Calculated properties

[r2SCAN meta-GGA] hexagonal AlGa2Ti6 in No. 189: elastic stiffness C11 = 201 GPa, elastic stiffness C12 = 68.3 GPa, elastic stiffness C13 = 95.6 GPa, elastic stiffness C33 = 124 GPa, elastic stiffness C44 = 79.3 GPa
[r2SCAN meta-GGA] tetragonal CoCuHf6 in No. 139: elastic stiffness C11 = 196 GPa, elastic stiffness C12 = 85.2 GPa, elastic stiffness C13 = 87.0 GPa, elastic stiffness C33 = 169 GPa, elastic stiffness C44 = 75.5 GPa, elastic stiffness C66 = 73.8 GPa
[r2SCAN+rVV10] monoclinic Se5Y6 in No. 12: elastic stiffness C11 = 128 GPa, elastic stiffness C12 = 46.9 GPa, elastic stiffness C13 = 63.8 GPa, elastic stiffness C22 = 125 GPa, elastic stiffness C23 = 60.6 GPa, elastic stiffness C33 = 110 GPa
[r2SCAN+U] AlTi2O5 in Cmcm: elastic stiffness C44 = 79.8 GPa, elastic stiffness C55 = 107 GPa, elastic stiffness C66 = 48.7 GPa
[r2SCAN+U+rVV10] Ni(NO3)2·4H2O in P-1: elastic stiffness C24 = 13.3 GPa, elastic stiffness C25 = -0.1 GPa, elastic stiffness C26 = 3.6 GPa, elastic stiffness C34 = 3.3 GPa, elastic stiffness C35 = 2.8 GPa, elastic stiffness C36 = 3.4 GPa
[r2SCAN+rVV10] monoclinic AsSbSr in No. 11: elastic stiffness C44 = 18.4 GPa, elastic stiffness C55 = 28.7 GPa, elastic stiffness C66 = 33.4 GPa, elastic stiffness C15 = -5.9 GPa, elastic stiffness C25 = -1.0 GPa, elastic stiffness C35 = 0.8 GPa
[r2SCAN meta-GGA] SrPt3ZnB in P6/mmm: elastic stiffness C11 = 255 GPa, elastic stiffness C12 = 107 GPa, elastic stiffness C13 = 84.7 GPa, elastic stiffness C33 = 296 GPa, elastic stiffness C44 = 49.7 GPa
[r2SCAN meta-GGA] monoclinic Al7Ga4Y3 in No. 12: elastic stiffness C11 = 140 GPa, elastic stiffness C12 = 51.4 GPa, elastic stiffness C13 = 48.6 GPa, elastic stiffness C22 = 133 GPa, elastic stiffness C23 = 71.9 GPa, elastic stiffness C33 = 134 GPa
[r2SCAN+U] monoclinic Co3O16P4Sn in No. 6: elastic stiffness C46 = 3.9 GPa
[r2SCAN+U] triclinic BaCaCo2Fe2O7 in No. 1: elastic stiffness C44 = 34.6 GPa, elastic stiffness C55 = 31.5 GPa, elastic stiffness C66 = 36.0 GPa, elastic stiffness C14 = -1.1 GPa, elastic stiffness C15 = 1.1 GPa, elastic stiffness C16 = 0.8 GPa
[r2SCAN meta-GGA] orthorhombic Ni4ScSi in No. 65: elastic stiffness C11 = 279 GPa, elastic stiffness C12 = 121 GPa, elastic stiffness C13 = 117 GPa, elastic stiffness C22 = 311 GPa, elastic stiffness C23 = 119 GPa, elastic stiffness C33 = 357 GPa
[r2SCAN meta-GGA] tetragonal CrGa2Ir4Sc in No. 123: elastic stiffness C11 = 360 GPa, elastic stiffness C12 = 138 GPa, elastic stiffness C13 = 196 GPa, elastic stiffness C33 = 274 GPa, elastic stiffness C44 = 118 GPa, elastic stiffness C66 = 138 GPa
[r2SCAN meta-GGA] tetragonal Ag3Al4La2Mg in No. 115: elastic stiffness C11 = 122 GPa, elastic stiffness C12 = 41.0 GPa, elastic stiffness C13 = 60.7 GPa, elastic stiffness C33 = 102 GPa, elastic stiffness C44 = 46.8 GPa, elastic stiffness C66 = 32.6 GPa
[r2SCAN+U] monoclinic FeMo2NaO8 in No. 15: elastic stiffness C46 = -7.1 GPa
[r2SCAN+rVV10] monoclinic BiCuSrTe3 in No. 11: elastic stiffness C44 = 16.1 GPa, elastic stiffness C55 = 16.5 GPa, elastic stiffness C66 = 33.8 GPa, elastic stiffness C15 = -0.7 GPa, elastic stiffness C25 = -1.2 GPa, elastic stiffness C35 = -0.1 GPa
[r2SCAN+rVV10] monoclinic Cl4Si in No. 14: elastic stiffness C11 = 14.8 GPa, elastic stiffness C12 = 5.0 GPa, elastic stiffness C13 = 3.4 GPa, elastic stiffness C22 = 14.0 GPa, elastic stiffness C23 = 5.2 GPa, elastic stiffness C33 = 14.6 GPa
[r2SCAN meta-GGA] AgAs2O6 in C2/m (remark: elastically unstable): elastic stiffness C44 = -3.1 GPa, elastic stiffness C55 = 64.0 GPa, elastic stiffness C66 = 70.7 GPa, elastic stiffness C15 = 36.1 GPa, elastic stiffness C25 = -7.4 GPa, elastic stiffness C35 = 26.5 GPa
[r2SCAN+rVV10] monoclinic ClLaO7Pb6 in No. 12: elastic stiffness C44 = 16.9 GPa, elastic stiffness C55 = 16.0 GPa, elastic stiffness C66 = 8.4 GPa, elastic stiffness C15 = -1.0 GPa, elastic stiffness C25 = -0.7 GPa, elastic stiffness C35 = 2.5 GPa
[r2SCAN meta-GGA] orthorhombic AgMg3Zn in No. 63: elastic stiffness C44 = 48.6 GPa, elastic stiffness C55 = 11.7 GPa, elastic stiffness C66 = 49.3 GPa
[r2SCAN meta-GGA] orthorhombic PScV in No. 62: elastic stiffness C11 = 268 GPa, elastic stiffness C12 = 95.9 GPa, elastic stiffness C13 = 65.4 GPa, elastic stiffness C22 = 212 GPa, elastic stiffness C23 = 75.1 GPa, elastic stiffness C33 = 286 GPa
[r2SCAN meta-GGA] tetragonal Co3CuGa4 in No. 123: elastic stiffness C11 = 224 GPa, elastic stiffness C12 = 137 GPa, elastic stiffness C13 = 136 GPa, elastic stiffness C33 = 220 GPa, elastic stiffness C44 = 100 GPa, elastic stiffness C66 = 103 GPa
[r2SCAN meta-GGA] MgMo3S4 in P-1: elastic stiffness C45 = -2.3 GPa, elastic stiffness C46 = 5.4 GPa, elastic stiffness C56 = -1.8 GPa
[r2SCAN meta-GGA] monoclinic CoGe2Nd2 in No. 12: elastic stiffness C46 = 4.9 GPa
[r2SCAN+U] triclinic Fe21O23 in No. 1: elastic stiffness C44 = 70.5 GPa, elastic stiffness C55 = 65.3 GPa, elastic stiffness C66 = 63.1 GPa, elastic stiffness C14 = 0.6 GPa, elastic stiffness C15 = -4.5 GPa, elastic stiffness C16 = 6.0 GPa